Computed values

r²SCAN run on Cs3SeS2 (P-62m) finished: energy of formation = -1.12 eV/atom